Simulation summary

aqueous [Sr(NH2OH)(OH)(H2O)6]⁺, dodecahedral, singlet, ligand bound by 1 amine N, protonated at O on N; ligand, in any protonation state: hydroxylamine by ωB97M-V/SMD//B3LYP-D4 with no outer waters -> Sr–N(amine) Wiberg bond index 0.06, Sr–hydroxido Wiberg BO 0.07, smallest WBI between Sr and a coordinated water molecule 0.04, largest Sr–O(water) Wiberg bond index 0.05